Simulation summary

compound, symmetry, method, remark, result
Cs2AuP, Cmcm, DFT (PBEsol), -, formation energy -0.47 eV atom⁻¹
HfSn2S2Se4, Cm, r²SCAN+D3(BJ), -, electron band mass 0.82 mₑ
Rh6PdCu, C2/m, DFT (PBEsol), -, average volume per atom 13.4 Å3/atom
LuScH2Br4, P-6, MS0, doubtful: it includes the strain energy of another functional's geometry, total energy with respect to the P-6m2-ordered phase -0.988 meV per atom